one extra H2O molecule (intact or dissociated into two OH groups) in a-InGaZnO4 (cooling rate 3 K/ps) (at a site beside a void where it rests at charge 0 as two hydroxyls, with O bonded to Ga at 1.92 Å, Zn at 1.96 Å, and O bonded to Ga at 1.92 Å, Zn at 2.06 Å, In at 2.28 Å) was studied in HSE06 hybrid DFT (remark: a learned potential made the glass; not checked against measurements, and a related check on crystals missed; one site in one model), where its energy as two hydroxyls less that as the whole molecule equals -0.86 eV.